A surface Al atom (bonded to 6 Ru and 3 Al, and to 2 C and Ru of the adsorbate; 0.1 Å below the adsorbate-free surface's top heavy atom) beside intact adsorbed tricarbonyl(2,3-dimethylbutadiene)ruthenium on pristine RuAl(110) (coverage 1.00 per nm²) was studied in r2SCAN ΔSCF on r2SCAN+rVV10 geometries (remark: its lab check passed, but had no case like this; at best metastable, as a reacted form is lower), where its Al 2p3/2 BE shift from the substrate signal equals 0.76 eV, its Al 2p3/2 core-level shift excluding final-state screening, relative to the same line of the substrate equals 0.75 eV and its final-state relaxation term in BE(Al 2p3/2) − BE(substrate Al 2p3/2) equals 0.01 eV.

Within hybrid DFT (HSE06), tetragonal (P42/nmc) HfO2 with Dy on 18.8% of the cation sites and compensating vacancies on 4.69% of the O sites (stress-free, one quasi-random Hf26Dy6O61 cell) (remark: not checked against measurements; the tetragonal cell is distorted, and is tetragonal only on average; nearer to cubic than to tetragonal) is found to have a shortest pseudocubic lattice parameter of 5.126 Å, a median of the three pseudocubic lattice parameters of 5.134 Å and a long-axis lattice parameter of the pseudocubic cell of 5.158 Å.

The reaction GaH(g) + H* → GaH2* (insertion in a surface bond) at a surface In atom on H-covered InN(0001) (H on three top atoms in four, 1.30 nm² cell) was studied in RPBE//r2SCAN+rVV10 (remark: not checked against measurements), where its activation barrier relative to the adsorbed state equals 1.04 eV, its transition state energy with respect to the isolated reactants equals -0.70 eV, its reverse activation barrier E_a(rev) equals -0.06 eV and its overall reaction barrier, maximum energy rise from any state to a subsequent state equals 1.10 eV.

Within hybrid DFT (HSE06), the tin tantalum sulfide SnTa3S6 (P63/mcm) (r2SCAN structure) is found to have a ⟨v_F⟩ of 5.01 ×10⁵ m/s.

outward diffusion of F at the stepped Mo(321) surface (1.8 F atoms/nm², from its most stable site 2.15 to 4.3 Å deep to that up to 2.15 Å deep) was studied in BEEF-vdW on rescaled rev-vdW-DF2 geometries (remark: not checked against measurements), where its overall classical barrier height (ZPE excluded) equals 0.19 eV.

dissociative ionization of gas-phase SbH2Br by electron impact to give SbH2⁺ + Br + 2e⁻ was studied in CCSD(T)//ωB97X-D3(BJ) (remark: not checked against measurements), where its thermochemical threshold at 0 K equals 11.23 eV.

Within RPBE ΔSCF on r2SCAN+rVV10 geometries, a C atom (bonded to H and 2 C; the 3rd highest in binding energy of 3 such) of gaseous phenol (isolated molecule) is found to have a C 1s BE (vs. E_vac, one-point calibration to experiment) of 289.94 eV and a C 1s chemical shift referenced to the carbon atom bonded to 4 H in the free CH4 molecule of -0.90 eV.

wurtzite-type GaN with calcium substituted on 12.5% and titanium on 12.5% of the cation sites (stress-free, one quasi-random Ga36Ca6Ti6N48 cell, single domain) was studied in DFT-PBEsol (remark: not checked against measurements), where its e33 equals 1.13 C/m2, its e31 equals -0.37 C/m2, its e15 equals -0.26 C/m2 and its thin-film piezoelectric stress constant e31,f (clamped) equals -0.83 C/m2.

Within TASK on r2SCAN geometries, SiGe (space group F-43m) doped with B to 1.5×10²¹ cm⁻³ (6.25% substitution of Si) (ordered alloy, periodic array of neutral dopants, at the undoped r2SCAN lattice, no spin-orbit coupling) (remark: not checked against measurements) is found to have a Fermi level position below the valence band maximum of the undoped host at the same hole concentration with a jellium background of 0.499 eV.

Within ωB97X-D3(BJ), gaseous Pd(O2CH)2⁺ (doublet, cation of: bis(formato)palladium) is found to have a centre-to-ligand Pd–O distance of 2.007 Å, a θ_min(O–Pd–O) of 64 deg and a θ_max(O–Pd–O) of 180 deg.

Within rev-vdW-DF2//r2SCAN+rVV10, the etch step (*Si)3SiCl + H2O(g) → (*Si)2SiCl(OH) + *SiH (H2O breaking the Si-Si back bond) on Si(111), with one H on each top Si atom (1.15 nm² cell) (remark: r2SCAN+rVV10 missed its lab check on barriers) is found to have an activation barrier relative to the adsorbed reactants of 1.93 eV, a barrier height relative to the separated reactants of 1.78 eV and a backward barrier of 1.66 eV.

germanium dangling bond with two Ge neighbors and one O neighbor, near the interface between Ge(001) and Al2O3 (0.9 Å into the Ge from interface 1, the upper (001) face of Ge against Al2O3, total charge +1, reaction: Ge-H + H in a bond of the channel → bare Ge + H2) was studied in HISS (remark: one path at one site in one model; the bonds that change differ from those named; not checked against measurements), where its E_rel of the initial state (ref. neutral DB alone, H2(g) and one hole at the Ge VB edge) equals 0.43 eV and its energy of the activated complex (ref. neutral DB alone, H2(g) and one hole at the Ge VB edge) equals 1.50 eV.

CF2 on hydroxyl-covered wurtzite ZnO (10-10) with μ1-OH, bridging OH and H2O densities of 3.0, 3.0 and 3.0 nm⁻², respectively (coverage 0.75 per nm², intact) was studied in ωB97M-V//r2SCAN+rVV10 (remark: not checked against measurements; at best metastable, as a reacted form is lower in r2SCAN+rVV10; a bond of the surface opens), where its adsorption energy (negative if bound) equals -1.75 eV.

an m-Hf0.5Zr0.5O2 (-101) slab in vacuum (P21/c, 8 cation layers) (Hf and Zr in alternate planes, with 1 × (O added as a peroxide) on each face per 35 Å² cell) was studied in LDA on r2SCAN+rVV10 geometries (remark: not checked against measurements), where its surface energy γ (mean of both faces, relative to the crystal and free O2 at 0 K) equals 1.53 J/m2, its total energy referenced to the bulk monoclinic (P21/c) crystal and isolated O2 molecules at T = 0 K equals 418.6 meV per cation, its chemisorption energy per O from O2 as a peroxo species on the bare film (negative when favoured) equals -0.102 eV and its vacuum-level difference ΔE_vac between the two sides (absolute value) equals 1.07 eV.

an isolated neutral C–Cl atom pair (lowest electronic state found, relative to the separate atoms) was studied in scalar-relativistic MP2 (remark: not checked against measurements), where its interaction energy ΔE_int at 1.4 Å equals -3.054 eV.

An O atom (bonded to 2 In and 2 Zn at 1.93 to 2.25 Å) in amorphous In-Zn oxide (In:Zn = 1:3) (defect-free, quenched sample 1) was studied in DFT (r2SCAN) (remark: such values missed their lab check; a learned potential made the glass; the sign means little, as η is near 1), where its C_Q(¹⁷O) equals -2.06 MHz and its quadrupole asymmetry parameter η equals 0.96.

Within B2GP-PLYP-D3(BJ)//ωB97X-D3(BJ), the gas-phase dissociative electron attachment e⁻ + WO2Me → W(O)Me⁻ + O (remark: not checked against measurements) is found to have a thermochemical threshold at 0 K of 6.33 eV.

Within B2GP-PLYP-D3(BJ)//ωB97X-D3(BJ), the gas-phase dissociation NiOI → NiI + O (remark: not checked against measurements; the double hybrid and the other functionals disagree) is found to have a bond strength (BDE, 0 K) of 2.33 eV.

Within rev-vdW-DF2, a layer of CO adsorbates on the mixed Sc–Si termination of ScSi(010) (axis convention c < a < b) (1.16 nm² cell) is found to have an electron work function at a surface coverage of 5.2 nm⁻² of 4.83 eV, a layer-averaged Bader charge of the adsorbates at a surface density of 5.2 nm⁻² of -0.67 e, an electron work function at a surface coverage of 6.9 nm⁻² of 5.09 eV, a layer-averaged Bader charge of the adsorbates at a surface density of 6.9 nm⁻² of -0.64 e, an electron work function at a surface coverage of 8.6 nm⁻² of 5.22 eV and a layer-averaged Bader charge of the adsorbates at a surface density of 8.6 nm⁻² of -0.55 e.

The etch step (*Ge)2(*GeCl)GeCl + NH3(g) → (*Ge)2(*GeCl)Ge(NH2) + HCl(g) (NH3 replacing Cl) on (2×1) Ge(100) with one chlorine atom chemisorbed on each atom of the surface dimers (1.28 nm² cell) was studied in transition-state theory on HSE06-D3(BJ)//r2SCAN+rVV10 (remark: r2SCAN+rVV10 missed its lab check on barriers; the products lie above the transition state; the saddle may be that of another motion), where its log10 of the reaction rate per free site in s⁻¹ from the gas phase at 1 Torr and 25 °C equals -5.3, its log10 of the reaction rate per free site in s⁻¹ from the gas phase at 1 Torr and 250 °C equals -2.3, its log10 of the reaction rate per free site in s⁻¹ from the gas phase at 1 Torr and 600 °C equals -0.6, its base-10 logarithm of the first-order rate constant in s⁻¹ for reaction of the adsorbed reactant at 25 °C equals 0.2, its base-10 logarithm of the first-order rate constant in s⁻¹ for reaction of the adsorbed reactant at 250 °C equals 5.3 and its base-10 logarithm of the first-order rate constant in s⁻¹ for reaction of the adsorbed reactant at 600 °C equals 8.0.

Within r2SCAN ΔSCF on r2SCAN+rVV10 geometries, an O atom (in C2H7OSi; bonded to H and Si; accepting an H bond from O, donating an H bond to O) of the adsorbed product of the step O-SiMe2(NMe2)* + H2O → O-SiMe2(OH)* + HNMe2 (earlier: SiMe2(NMe2)2 binds at O-H and loses NMe2 as HNMe2) on OH-terminated α-cristobalite SiO2(101) bearing 4.9 single Si–OH groups per square nanometer (coverage 0.61 per nm²) (remark: its lab check passed, but had no case like this; the product may have lower forms) is found to have an O 1s binding energy (referenced to the vacuum level of the adsorbate-free surface, calibrated to one measured line) of 538.06 eV, an O 1s BE shift from the substrate signal of 0.09 eV, an O 1s core-level shift excluding final-state screening, relative to the same line of the substrate of -0.25 eV and a final-state relaxation term in BE(O 1s) − BE(substrate O 1s) of 0.34 eV.

the gas-phase ion-pair formation e⁻ + ScCp2 → ScCp⁺ + Cp⁻ + e⁻ was studied in r2SCAN-D4//ωB97X-D3(BJ) (remark: not checked against measurements), where its thermochemical threshold at 0 K equals 8.15 eV.

Within r2SCAN + spin-orbit coupling, Ba (Fm-3m) (r2SCAN structure) (remark: the lattice has imaginary phonons at 295 K in one or more functionals) is found to have a G/A (ballistic) across (001) of 0.186 ×10¹⁵ S/m², a G/A (ballistic) across (110) of 0.187 ×10¹⁵ S/m² and a G/A (ballistic) across (111) of 0.177 ×10¹⁵ S/m².

the gas-phase ion-pair formation e⁻ + PbF2 → PbF⁺ + F⁻ + e⁻ was studied in r2SCAN-D4//ωB97X-D3(BJ) (remark: not checked against measurements), where its thermochemical threshold at 0 K equals 8.80 eV.